PW91 run on BeHg2Zn (P21, No. 4) (remark: doubtful: it includes the strain energy of another functional's geometry) finished: ΔE_f = 0.28 eV/atom
DFT (PBE) run on LaIn3 (Pm-3m, No. 221) finished: ΔE_f = -0.49 eV/atom [lab value: formation enthalpy = -49.94 kcal/mol (AuCu3 type, 298 K, DTA)]
PBEsol+D3(BJ) run on ordered Mg0.5Zn0.5SiO3 (R3, No. 146) (remark: doubtful: it includes the strain energy of another functional's geometry) finished: ΔE_f = -2.57 eV/atom
DFT (PBEsol) run on InAlAsSb (R3m) finished: ΔE_f = -0.13 eV/atom
DFT (PBE) run on Ti2CSi (Pmn21) finished: ΔE_f = -0.53 eV/atom
DFT (PBEsol) run on In3Ga3S3Te2Se, nanosheet finished: ΔE_f = -0.45 eV/atom
r2SCAN meta-GGA run on NbRh (P4/mmm, No. 123) finished: ΔE_f = -0.46 eV/atom
DFT (PBEsol) run on ordered SnSi1.5Ge0.5N4 (Pm, No. 6) finished: ΔE_f = -0.43 eV/atom